First-principles data

Crystal; Symmetry; System; Theory; Remark; Result
Mn2CoPt; P4/mmm; -; r2SCAN; -; heat of formation -0.46 eV/atom
Y2AlSi2; Immm; +1.5% biaxial strain in the (001) plane; r2SCAN; -; "longest center-to-vertex distance in the Si coordination polyhedron 2.667 Å; (001) out-of-plane strain -0.832 %"
ScAl3N4; Pmm2; -; PBE; -; "ρ_calc 3.260 g/cm3; average distance from each atom to its closest neighbor 1.932 Å; lattice parameter a 3.190 Å; b 6.457 Å; unit cell dimension c 4.500 Å; mean distance between the scandium site and the 4 closest atoms 2.080 Å"
Fe2Mn; I4/mmm; -3% uniaxial strain along [110]; LAK; -; calculated band gap 0.00 eV
GeSi2N4; Pm; -; HSE06@PBE; -; calculated min. direct gap 5.314 eV
Rb2KAsF6; Fm-3m; -; AM05; doubtful; average electron effective mass 1.30 m0
AlBN2; P3m1; -; r²SCAN+D3(BJ); -; calculated band gap 0.00 eV
PbHgSSe; P4/mmm; -; SCAN; -; "average DOS within approximately ±0.2 eV of the Fermi level 0.257 states/eV per atom; mean carrier speed at the Fermi energy 6.528 10⁵ m/s"